Computed values

## C (#227), C primary knock-on atom (PKA), PKA coordinated by 4 C, 184-atom supercell, 0 K, recoil direction [-1 -0.48 0.9], 16° from the direction to a bonded neighbor, impact parameter 0.4 Å with the C atom 1.5 Å ahead
r²SCAN molecular dynamics results
remark: not checked against measurements
threshold displacement energy for any permanent damage: 53.8 eV
TDE for Frenkel pair production (PKA or any other atom): 53.8 eV

## β-Si$_{3}$N$_{4}$(0001) with 6.0 × 10¹⁴ cm⁻² OH and 6.0 × 10¹⁴ cm⁻² NH, reaction Ru(PhEt)(Et-chd) → Ru(PhEt)* + Et-chd (Ru(PhEt)(Et-chd) = (1-ethyl-1,4-cyclohexadiene)(ethylbenzene)ruthenium), surface cell area 1.50 nm², p = 10 Pa
transition-state theory on ωB97M-V//r²SCAN+rVV10 results
remark: r2SCAN+rVV10 missed its lab check on sticking probabilities; a lower path may exist; from a constrained structure, not a true saddle; the slab has a lower form; with estimated vibrations
base-10 logarithm of the per-site net rate in s⁻¹ at 150 °C, assuming no competing reactions: -24.1
base-10 logarithm of the per-site net rate in s⁻¹ at 250 °C, assuming no competing reactions: -19.9
base-10 logarithm of the per-site net rate in s⁻¹ at 350 °C, assuming no competing reactions: -17.1
base-10 logarithm of the per-site net rate in s⁻¹ at 450 °C, assuming no competing reactions: -15.0

## amorphous Si2N2O with 1.7 NH2, 3.4 OH and 3.4 NH per nm², band of the symmetric Si-N stretch of NH bonded to two Si (one mode per cell), 1.2 nm² cell
r²SCAN+rVV10 results
remark: not checked against measurements; one small patch, and a learned potential made the glass; less sure, as it couples to atoms that were held
IR band intensity per simulation cell (electric field along the surface normal): 9.9 km/mol

## gas-phase dissociative ionization e⁻ + GaMe2(OH2) → GaMe(OH2) + CH3⁺ + 2 e⁻
r²SCAN-D4//ωB97X-D3(BJ) results
remark: not checked against measurements
thermochemical onset at 0 K: 11.67 eV

## gas-phase reaction SiCl3(NHEt) → SiCl3 + NHEt
PBE0-D3(BJ) results
R(Si-N_LG) in the reactant, LG = leaving group: 1.676 Å
summed Wiberg-Mayer bond order to the departing ligand: 0.91
relaxed bond stiffness (inverse compliance) of the bond being cleaved: 492 N/m
net Bader charge on the leaving group in the reactant: -0.74 e
vertical bond dissociation energy, electronic energy only: 439 kJ/mol

## H* + TaHBr$_{4}$* → H$_{2}$* + TaBr$_{4}$* on Al-terminated Al$_{3}$Ta(110)
optB88-vdW//rev-vdW-DF2 results
remark: the same calculation in rev-vdW-DF2 missed its lab check
E$_{act}$ vs. separately adsorbed reactants: 1.23 eV

## monoclinic HfO$_{2}$, C–Lu complex (C$_{O}$–Lu$_{Hf}$), defect charge +2, O site with CN = 3, C1 point symmetry
RPBE at r²SCAN's lattice results
d$_{min}$(C–O) at the defect: 1.380 Å

## gaseous BMe2(NH2)
PBE0-D3(BJ) results
dipole moment μ: 1.19 D
HOMO energy, E$_{HOMO}$: -8.09 eV
computed HOMO–LUMO gap: 7.84 eV
vibrational zero-point energy: 275.5 kJ/mol
standard entropy S° at 298 K: 307 J/(mol K)
wavenumber of the strongest IR-active mode in the harmonic approximation: 553 cm^-1

## bare (101) surface of anatase TiO$_{2}$, surface O atom (bonded to 2 Ti, and to Si of the adsorbate; 0.2 Å above the adsorbate-free surface's top heavy atom) beside the adsorbed product of the step SiMe3(NMe2) → SiMe3* + NMe2*, adsorption density 0.86 nm⁻²
PBEsol ΔSCF on r²SCAN+rVV10 geometries results
remark: its lab check passed, but had no case like this; the product may have lower forms
oxygen 1s ionisation energy referred to the adsorbate-free surface's vacuum level after calibration against a single measured line: 536.49 eV
O 1s binding energy shift relative to the substrate peak: 0.82 eV

## wurtzite InN (#186), substitutional C impurity at the In site
r²SCAN with HSE06 band edges results
remark: a further charge may be stable; this method missed its lab check
highest stable charge state: 1 e
lowest thermodynamically stable charge state: 0.00 e

## a bilayer of WSSe (S-W-Se from the bottom) on MoSSe (S-Mo-Se from the bottom) sliding from AbA BaB to AbA CbC stacking, sites lettered from the bottom, anions in capitals, strained to a common lattice
LDA results
remark: not checked against measurements; the LDA lacks long-range dispersion
AbA BaB interlayer binding energy: 13.21 meV Å⁻²

## 1,3-CHD/Ni(111), chd: 1,3-cyclohexadiene
rev-vdW-DF2 results
nearest surface Ni distance from adsorbate C: 2.00 Å
d$_{max}$(C-C) within the adsorbate: 1.53 Å

## an isolated pair of neutral K and Ag atoms, lowest electronic state found, relative to the separate atoms
scalar-relativistic LDA results
remark: not checked against measurements
interatomic potential energy U(r) at r = 0.6 Å: 918.3 eV
interatomic potential energy U(r) at r = 0.7 Å: 536.9 eV
interatomic potential energy U(r) at r = 0.8 Å: 315.6 eV
interatomic potential energy U(r) at r = 0.9 Å: 192.4 eV
interatomic potential energy U(r) at r = 1 Å: 121.7 eV
interatomic potential energy U(r) at r = 1.1 Å: 78.96 eV

## a-SiO$_{2}$ with an OH site density of 4.1 sites/nm², reaction O-[C6H15Si]* + HfCp(NMe2)3 → O-Hf(C5H5)(NMe2)2* + [C6H15Si]NMe2 (HfCp(NMe2)3 = (cyclopentadienyl)tris(dimethylamido)hafnium) at a full inhibitor layer of butyl(dimethylamino)dimethylsilane (bound by SiMe2(nBu)(NMe2) + H* → SiC6H15* + C2H7N; 2.1 per nm²), less one molecule per cell,, surface cell area 1.45 nm²
ωB97M-V//r²SCAN+rVV10 results
remark: not checked against measurements; one patch of a glass that a learned potential made; the separated products may be too high; the slab has a lower form
overall energy change of reaction from isolated reactants to isolated products: -0.48 eV

## diamond cubic Si (#227), H–O complex (H$_{i}$–O$_{i}$), in the q = +1 charge state
r²SCAN results
remark: such values missed their lab check; one k-point can split like atoms by about 0.3 eV; the frozen core may make Si's shifts 10 to 20% too large
average initial-state Si 2p core-level shift (CLS, binding-energy scale) from pristine bulk for 2 atoms in the shell 3.9 Å from the defect center, lower in value of the shell's 2 environments: 0.07 eV
initial-state ΔE$_{B}$(Si 2p) w.r.t. perfect crystal (avg. of 2 atoms at r = 3.9 Å from defect center, higher-valued of 2 site types at this r): 0.37 eV
Si 2p E$_{B}$(defective) − E$_{B}$(pristine) in the initial-state picture for an atom 4.1 Å from the defect centre: 0.32 eV
Si 2p E$_{B}$(defective) − E$_{B}$(pristine) in the initial-state picture for an atom 4.3 Å from the defect centre: 0.33 eV
Si 2p binding energy shift from the defect-free crystal in the initial-state approximation, for one atom 4.4 Å from the defect centre (lower value of 2 site types at this distance): 0.18 eV
initial-state Si 2p core-level binding energy shift relative to the pristine crystal for an atom 4.4 Å from the defect center (higher value of 2 inequivalent site types at that distance): 0.33 eV

## amorphous In-Ga-Zn-O (In:Ga:Zn = 2:1:1), In atom (bonded to 6 O; to 5 O without the defect; 3.16 Å from the defect) at interstitial H (charge -1; as H on metal; nearest metals In at 1.8 Å, Ga at 2.4 Å, In at 2.6 Å, In at 3.2 Å and Zn at 3.4 Å)
r²SCAN results
remark: not checked against measurements; a learned potential made the glass; usually not the lowest form at this charge; includes a lasting rearrangement of the glass; without the cell's charged background, about 0.2 eV higher per unit of positive charge; with the core hole its sign may differ
In 1s binding energy shift in the initial-state approximation, relative to the In mean in the pristine film: 0.39 eV
ΔE$_{B}$(In 1s, initial state) with respect to the same site in the defect-free cell: 0.10 eV

## HCOOH* → HCO* + OH* on Mo(110) precovered with 10.7 O atoms/nm², supercell area of 1.12 nm²
harmonic transition-state theory on RPBE//rev-vdW-DF2 results
remark: the layer rearranges into a lower form than its reference; the layer has a lower arrangement that the search missed; the barrier may be far too high, as the path may not begin at the reactant's lowest pose; counts from the reactant's rearranged layer; the top may be too high, as its layer is in a higher form than the reactant's
log10 of the rate constant of the forward reaction in s⁻¹ at 200 °C: 0.3
log10 of the rate constant of the forward reaction in s⁻¹ at 300 °C: 2.5
log10 of the rate constant of the forward reaction in s⁻¹ at 400 °C: 4.0

## anatase-phase TiO$_{2}$ with 1 Ti replaced by Y and 1 O replaced by F in a cell of 8 formula units, stress-free Cm phase, most stable arrangement tested, ideal anatase frame with a ≤ b
LDA results
remark: not checked against measurements; functionals give different space groups; includes local shifts around the defects
average a-axis polar displacement of titanium atoms: 0.015 Å
mean Ti polar displacement along the b axis: 0.000 Å
average polar shift of Ti in the c direction: 0.056 Å

## SiH$_{4}$ adsorbate on the clean (111) surface of palladium, coverage 0.95 per nm², reacted: split into SiH (on Pd) and 3 × H (on Pd), 3 Si-H bonds opened
r²SCAN+rVV10 results
q$_{Bader}$(adsorbate), summed over its original atoms: 0.98 e
Φ(with adsorbate) − Φ(without adsorbate): -0.25 eV

## amorphous In-Ga-Zn-O (In:Ga:Zn = 4:1:1), In atom (bonded to 5 O; 3.32 Å from the defect) at interstitial H (charge -1; as a hydroxyl; nearest metals In at 2.4 Å, Zn at 2.5 Å, In at 2.5 Å, In at 2.8 Å and In at 2.9 Å)
HSE06 on r²SCAN geometries results
remark: such values missed their lab check, which had only other elements; a learned potential made the glass; metals trap two of the electrons, and in HSE06 such forms are almost never as stable as charge +1; includes a lasting rearrangement of the glass
¹¹⁵In nuclear quadrupole coupling constant (C_Q): -136 MHz

## clean copper (100) surface, ordered monolayer of the phosphonic acid C11H25O3P (R-PO(OH)2 → RPO3H* + ½ H2, R = undecyl), coverage 5.26 molecules nm⁻², 2 per surface cell
BEEF-vdW on rev-vdW-DF2 geometries results
remark: this kind of calculation missed its lab check; such changes were mostly too negative; a proton has passed between the heads, so the equation gives their average form
ΔWF upon coating: -0.67 eV

## Pca2₁ ZrO$_{2}$ with Sc on 6.25% and Nb on 6.25% of the cation sites, zero external stress, single Zr$_{28}$Sc$_{2}$Nb$_{2}$O$_{64}$ SQS cell, concerted ferroelectric switching by O migration across the cation layers via Pbcm
r²SCAN+rVV10 results
cell volume per cation at the saddle point: 32.83 Å3
computed band gap E$_{g}$ (at the transition state): 3.73 eV

## Au (Fm-3m), jump of one solute Zr atom into a neighboring Au vacancy, 2.92 Å jump with fractional vector 0, 0.5, 0.5
r²SCAN results
remark: not checked against measurements; may depend on the cell's size
migration barrier: 0.98 eV

## AlHCl₂* → AlCl₂* + H* on the Al-terminated RuAl(100) surface
RPBE//rev-vdW-DF2 results
remark: this method puts whole depositions too far uphill
reaction energy with each species adsorbed separately: 0.79 eV

## Co (#225), C in an interstitial position, ferromagnetic state, most favorable site, C–Co coordination number 6
RPBE results
remark: rough, from a coarse k-mesh
defect relaxation volume: 4.9 Å3

## gas-phase ligand exchange Pt(MeCp)(CH3)3 + SiH2Cl2 → PtH(MeCp)(CH3)2 + SiHCl2CH3
PW6B95-D3(BJ)//ωB97X-D3(BJ) results
remark: not checked against measurements; part of the path wasn't followed, so the barrier may be higher
enthalpy of activation at 298 K (singlet pathway, from separated reactants): 144.9 kJ/mol

## bixbyite In$_{2}$O$_{3}$ (#206), Ge–N complex (Ge$_{In}$–N$_{O}$), charge +1, spin 1/2, on the In site with 6 O at a mean 2.18 Å, about C1 symmetry, nucleus: In with 5 O at 2.10 to 2.26 Å and 1 N at 2.50 Å, 2.5 Å from the atom with the most spin
PBEsol on HSE06 geometries results
remark: this charge is never the stable one
¹¹⁵In nuclear quadrupole coupling constant: -169 MHz
net spin within the atom's Voronoi cell: 0.014 electrons

## the aqueous reaction Si(OCH3)3(CH2CH2CH3) + H2O → Si(OH)(OCH3)2(CH2CH2CH3) + CH3OH, undissociated molecules at 1 mol/L in pure water, no explicit solvent
ωB97M-V/SMD//B3LYP-D4 results
remark: checked against only a few measurements
Gibbs free energy change for the reaction at 25 °C: -8.6 kJ/mol
electronic reaction energy: 4.7 kJ/mol

## pristine Pt(111), reaction AcOH → C2H3O2* + H* (by C-H scission; AcOH = acetic acid), surface cell area 1.07 nm², p = 10 Pa
transition-state theory on optB88-vdW//r²SCAN+rVV10 results
remark: r2SCAN+rVV10 missed its lab check on sticking probabilities; its electronic state is in doubt; with estimated vibrations
log10[k(250 °C)/s⁻¹] for the adsorbed precursor state reacting: 2.5

## substitutional In on the Ge site in a freestanding puckered GeSe monolayer
HSE06 results
remark: such values missed their lab check
(0/+1) defect level above the top of the valence band: 0.46 eV
(0/+1) defect level below the bottom of the conduction band: 1.45 eV
ε(+1/0) − E$_{vac}$: -4.65 eV
(-1/0) defect level above the top of the valence band: 0.84 eV
(-1/0) defect level below the bottom of the conduction band: 1.06 eV
ε(0/-1) − E$_{vac}$: -4.27 eV

## Ag_5 cluster on the clean α-Al$_{2}$O$_{3}$(0001) surface, energetically best mounded or standing shape
r²SCAN+rVV10 results
shortest Ag-Ag bond length in the cluster: 2.66 Å
distance to the nearest surface O atom: 2.33 Å
overall charge state of the cluster from Bader charge analysis: 0.12 e
m$_{s}$ of the cluster (Hirshfeld, net): 0.7 μ_B
E$_{adh}$ (vs. isolated cluster at its as-adsorbed geometry, positive if bound): 3.69 eV

## isolated system of one neutral hydrogen atom and one neutral vanadium atom, H → V (at rest), vs. E$_{lab}$, classical scattering on the repulsive part of V(r), lowest state found
scalar-relativistic r²SCAN results
remark: not checked against measurements
nuclear stopping cross section per target atom at a projectile energy of 102 eV: 3.05 eV Å²
nuclear stopping cross section per target atom at a projectile energy of 306 eV: 4.13 eV Å²
nuclear stopping cross section per target atom at a projectile energy of 1020 eV: 4.40 eV Å²
nuclear stopping cross section per target atom at a projectile energy of 3059 eV: 3.60 eV Å²